First-principles data

PET-OMat-S (machine-learned potential) run on rhombohedral magnesium cadmium zinc telluride (Mg2Cd2ZnTe5) in R3m, rhombohedral finished: compression modulus = 35 GPa
PBEsol run on hexagonal barium magnesium selenide (BaMgSe2) in P63/mmc, hexagonal finished: compression modulus = 49 GPa
PET-OMat-S (machine-learned potential) run on rhombohedral intermetallic MnRu4Ga3 in R-3m, rhombohedral (remark: not the ground state) finished: compression modulus = 196 GPa
PBEsol run on Ba2Sr2Cd4Si3Ge in I4mm finished: compression modulus = 43 GPa
MACE-MPA-0 (machine-learned potential) run on CaPd2PSi in I4mm finished: compression modulus = 99 GPa
PET-OMat-S (machine-learned potential) run on orthorhombic mercury zinc sulfide (HgZnS2) in Pmc21, orthorhombic finished: compression modulus = 58 GPa
PET-MAD-S 1.6 (machine-learned potential) run on monoclinic Pt2S7Sn2Te in Cm, monoclinic finished: compression modulus = 47 GPa
MACE-MPA-0 (machine-learned potential) run on triclinic silver bismuth selenide (AgBi3Se6) in P-1, triclinic finished: compression modulus = 33 GPa
PBEsol run on Hg2Ge2P3Sb in C2 finished: compression modulus = 66 GPa
PBEsol run on Zr5C in R-3m finished: compression modulus = 108 GPa
PET-OMat-S (machine-learned potential) run on Al5P4As in R3m finished: compression modulus = 79 GPa
PBEsol run on orthorhombic intermetallic Mo2PtCu in Pmm2, orthorhombic finished: compression modulus = 266 GPa
PBEsol run on tetragonal magnesium zinc tungsten phosphide (MgZn2WP4) in I-42m, tetragonal finished: compression modulus = 73 GPa
PET-OMAD-S (machine-learned potential) run on triclinic Cs2SSb2SeTe2 in P1, triclinic finished: compression modulus = 10 GPa
PET-OMat-S (machine-learned potential) run on monoclinic Ge2HgTe4Zn in C2/m, monoclinic finished: compression modulus = 30 GPa
PBEsol run on hexagonal strontium thallium phosphide (SrTl2P2) in P63/mmc, hexagonal finished: compression modulus = 48 GPa